Computed values

According to PBEsol, In3AlP2Sb2 (#156) has a lowest zone-centre optic mode frequency (negative when imaginary) of 30.27 cm⁻¹.

At the PBEsol level, MgZn4S4Se (#44) shows a cell volume per atom of 20.5 Å³/atom.

At the r²SCAN level, MgHgO2 (#194) shows a reciprocal of the direction-averaged inverse hole effective mass of 1.403 m0.

At the HSE06 level, Ga2Al2P3Sb (#5) (under 1.5 GPa pressure) shows a lattice parameter along the a axis of 12.50 Å, a b of 5.606 Å, a c lattice constant of 5.605 Å, a density of 3.858 g/cc, an avg. NN distance rNN of 2.390 Å and a shortest Sb–X distance (X in the first shell) of 2.577 Å.

According to PBEsol, Ta2NbV3Mn6 (Cmmm) (+1% biaxial strain in the (010) plane) has a lowest zone-centre optic mode frequency (negative when imaginary) of 112.0 cm⁻¹.

At the PET-OMat-S (machine-learned potential) level, Ga3B2P5 (#160) shows a modulus of rigidity (Hill average) of 63.57 GPa, an E_Hill of 157.0 GPa, a single-crystal elastic constant C11 of 179.5 GPa, a single-crystal elastic constant C12 of 51.24 GPa, a single-crystal elastic constant C13 of 49.52 GPa and a single-crystal elastic constant C33 of 234.9 GPa.

At the r²SCAN level, Rb2CdSnCl6 (#148) shows a cell volume per atom of 30.4 Å³/atom.

According to DD-r²SCANH, SrTeO4 (strontium tellurate) (#13) has a calculated lowest direct bandgap of 5.027 eV.